Relaxed structures from a DFT study of Be on In's site next to O on P's site in InP (F-43m)

They can include metastable forms, forms that only their symmetry keeps from distorting, and reference structures, such as a clean host or a free molecule. Many lattices were held, and may come from another functional. Learned potentials proposed many of the starting structures, and made any amorphous part.

A supercell with the defect (1 Be, 107 In, 1 O and 107 P atoms, charge +2), relaxed in r2SCAN:
216
Lattice="0 0 17.7201 0 17.7203 0 -17.7203 0 0" pbc="T T T"
In -14.706 2.888 0.018
In -8.878 2.974 0.015
In -11.816 5.901 0.003
In -5.937 5.946 0.002
In -14.768 8.876 0.009
In -8.885 8.854 0.01
In -2.952 8.892 0.018
In -17.706 11.831 0.022
In -11.824 11.819 0.007
In -5.936 11.776 0.009
In -8.869 14.745 0.013
In -3 14.665 0.028
In -11.773 17.712 0.008
Be -17.239 17.599 0.121
In -3.255 3.233 0.318
O -0.942 17.275 0.445
P -16.255 1.353 1.32
P -4.475 1.423 1.519
P -10.32 1.479 1.492
P -13.285 4.418 1.477
P -7.38 4.439 1.479
P -1.411 4.429 1.495
P -16.238 7.381 1.479
P -10.352 7.376 1.486
P -4.408 7.372 1.473
P -13.294 10.343 1.484
P -7.395 10.304 1.493
P -1.469 10.352 1.49
P -4.481 13.241 1.51
P -16.223 13.326 1.46
P -10.329 13.267 1.49
P -13.242 16.237 1.483
P -7.396 16.226 1.494
P -1.615 16.243 1.478
In -14.743 0.012 2.904
In -17.665 2.815 2.878
In -14.766 11.839 2.944
In -17.715 14.804 2.916
In -11.799 2.956 2.965
In -5.951 2.962 2.999
In -14.774 5.88 2.951
In -8.864 5.916 2.964
In -2.933 5.927 2.985
In -5.899 8.841 2.962
In -17.706 8.873 2.953
In -11.835 8.851 2.96
In -8.87 11.783 2.974
In -2.965 11.794 2.98
In -5.938 14.74 2.98
In -11.789 14.752 2.967
In -8.869 17.708 2.975
In -3 17.693 3.055
P -13.287 1.471 4.412
P -1.466 1.467 4.424
P -16.264 4.37 4.375
P -10.338 4.44 4.439
P -4.417 4.426 4.426
P -13.32 7.376 4.425
P -7.382 7.38 4.439
P -1.451 7.393 4.438
P -10.357 10.318 4.443
P -16.245 10.362 4.418
P -13.283 13.289 4.431
P -1.486 13.326 4.395
P -16.223 16.261 4.393
P -7.401 1.467 4.457
P -4.434 10.318 4.451
P -7.403 13.264 4.456
P -10.329 16.23 4.452
P -4.481 16.211 4.479
In -14.765 2.943 5.881
In -8.876 2.962 5.924
In -2.93 2.954 5.9
In -17.7 5.875 5.875
In -11.833 5.915 5.901
In -5.9 5.907 5.906
In -14.785 8.872 5.895
In -8.872 8.851 5.914
In -2.943 8.856 5.924
In -11.829 11.802 5.918
In -5.918 11.792 5.929
In -0.011 11.844 5.877
In -8.871 14.746 5.936
In -2.964 14.743 5.926
In -14.766 14.776 5.88
In -17.706 17.699 5.889
In -11.824 17.713 5.9
In -5.936 17.711 5.944
P -16.237 1.465 7.364
P -10.348 1.47 7.381
P -4.417 1.476 7.367
P -13.309 4.427 7.367
P -7.379 4.434 7.382
P -1.463 4.431 7.375
P -16.252 7.374 7.362
P -10.353 7.38 7.384
P -4.426 7.379 7.388
P -13.314 10.334 7.386
P -7.397 10.321 7.4
P -1.462 10.352 7.369
P -16.245 13.302 7.358
P -10.358 13.277 7.402
P -4.434 13.271 7.402
P -13.294 16.236 7.377
P -7.396 16.229 7.415
P -1.468 16.232 7.369
In -17.692 2.957 8.83
In -11.82 2.963 8.838
In -5.893 2.955 8.838
In -14.77 5.914 8.844
In -2.94 5.904 8.846
In -17.703 8.877 8.843
In -14.785 11.826 8.849
In -17.706 14.768 8.847
In -14.768 17.711 8.845
In -2.952 17.702 8.829
In -8.863 5.915 8.85
In -11.828 8.864 8.854
In -5.907 8.853 8.868
In -8.872 11.806 8.869
In -2.944 11.797 8.864
In -11.835 14.76 8.869
In -5.9 14.759 8.879
In -8.886 17.711 8.867
P -13.277 1.462 10.316
P -7.388 1.491 10.312
P -1.469 1.477 10.293
P -16.24 4.428 10.337
P -10.349 4.44 10.321
P -4.424 4.433 10.33
P -13.306 7.39 10.33
P -7.387 7.381 10.339
P -1.48 7.405 10.315
P -10.354 10.336 10.339
P -4.426 10.332 10.341
P -16.252 10.358 10.346
P -13.32 13.295 10.344
P -7.382 13.282 10.34
P -1.452 13.282 10.327
P -16.238 16.241 10.339
P -10.352 16.235 10.345
P -4.408 16.247 10.348
In -0.005 0.019 11.762
In -2.936 2.939 11.756
In -14.722 2.955 11.776
In -8.864 2.969 11.787
In -17.71 5.95 11.771
In -11.82 5.923 11.797
In -5.899 5.915 11.806
In -14.77 8.876 11.806
In -8.863 8.87 11.804
In -2.94 8.874 11.815
In -17.701 11.845 11.845
In -11.833 11.818 11.805
In -5.9 11.814 11.813
In -2.933 14.735 11.793
In -14.775 14.769 11.84
In -8.865 14.756 11.804
In -11.816 17.717 11.82
In -5.937 17.718 11.774
P -16.19 1.42 13.273
P -10.322 1.482 13.267
P -4.448 1.52 13.277
P -13.284 4.434 13.287
P -7.389 4.444 13.276
P -1.51 4.452 13.268
P -16.24 7.384 13.293
P -10.348 7.399 13.28
P -4.424 7.39 13.287
P -7.379 10.338 13.286
P -1.463 10.346 13.289
P -13.309 10.353 13.293
P -10.338 13.281 13.28
P -4.417 13.294 13.294
P -13.285 16.243 13.302
P -7.38 16.241 13.281
P -1.411 16.225 13.291
P -16.264 13.345 13.35
In -17.382 3.261 14.459
In -3.255 17.402 14.487
In -11.77 2.974 14.746
In -8.878 17.705 14.746
In -5.976 2.947 14.773
In -14.722 5.945 14.765
In -8.864 5.934 14.751
In -2.936 5.965 14.781
In -17.693 8.891 14.763
In -11.819 8.882 14.757
In -5.893 8.882 14.765
In -14.765 11.839 14.777
In -8.876 11.796 14.758
In -2.93 11.82 14.766
In -5.952 14.721 14.758
In -11.799 14.755 14.764
In -14.706 17.703 14.832
In -17.666 14.841 14.905
P -13.214 1.488 16.232
P -7.426 1.477 16.243
P -4.448 4.443 16.2
P -10.322 4.453 16.238
P -7.388 7.408 16.229
P -1.469 7.427 16.243
P -10.348 10.339 16.25
P -4.418 10.352 16.244
P -13.287 13.308 16.249
P -10.32 16.227 16.241
P -16.191 4.447 16.3
P -13.277 7.405 16.258
P -16.237 10.357 16.256
P -7.401 13.262 16.253
P -1.466 13.296 16.253
P -4.475 16.202 16.297
P -16.255 16.4 16.366
In -5.981 0.002 17.718
In -0.005 5.958 17.701
In -14.743 14.816 17.708
